DFT results

| compound | symmetry | system | functional | remark | result |
|---|---|---|---|---|---|
| rock-salt VN | Fm-3m | dilute Si solute | DFT-r2SCAN | it replaces V; with a chemical potential of -1.42 eV for the replaced atom | heat of solution from its element -0.09 eV |
| O3OsPb | Fd-3m | isolated Pd impurity | DFT-r2SCAN | it replaces Pb; with a chemical potential of -0.82 eV for the replaced atom | heat of solution from its element 0.18 eV |
| fcc iridium | Fm-3m | isolated Ge impurity | DFT-r2SCAN | it replaces Ir | heat of solution from its element 0.44 eV; heat of solution at saturation 1.11 eV; change of volume 0.2 Å³ per solute atom; strongest binding with a neighbouring vacancy 0.21 eV |
| CHf2 | Fd-3m | isolated Ga impurity | DFT-r2SCAN | it replaces C; with a chemical potential of -2.32 eV for the replaced atom | heat of solution from its element 1.91 eV |
| niobium monophosphide (NbP) | I41md | isolated Al impurity | DFT-r2SCAN | it replaces Nb; with a chemical potential of -2.11 eV for the replaced atom | heat of solution from its element 0.93 eV |
| Bi2In2Y5 | Cmce | isolated Al impurity | r2SCAN+rVV10 | it replaces In; with a chemical potential of -1.31 eV for the replaced atom | heat of solution from its element -0.88 eV |
| β-tungsten monoboride | Cmcm | isolated Ir impurity | DFT-r2SCAN | it replaces W; with a chemical potential of -0.35 eV for the replaced atom | heat of solution from its element 1.01 eV |
| Bi8Se9 | R-3m | isolated Mn impurity | r2SCAN+rVV10 | it replaces Bi; with a chemical potential of 0.0 eV for the replaced atom | heat of solution from its element -0.94 eV |
| BN2Ti4 | Cmcm | isolated Ag impurity | DFT-r2SCAN | it replaces B; with a chemical potential of -1.49 eV for the replaced atom | heat of solution from its element 1.94 eV |
| EuOI | P4/nmm | dilute Al solute | r2SCAN+rVV10 | it replaces Eu; with a chemical potential of -5.3 eV for the replaced atom | heat of solution from its element -3.89 eV |
| Nb3S6V | P6322 | dilute nitrogen replacing sulfur (N_S) | DFT-r2SCAN | with a chemical potential of -2.24 eV for the replaced atom | heat of solution from its element -0.60 eV |
| ordered TiGe0.5Si1.5 | C2221 | isolated Fe impurity | DFT-r2SCAN | it replaces Ti; with a chemical potential of -1.54 eV for the replaced atom | heat of solution from its element 0.57 eV |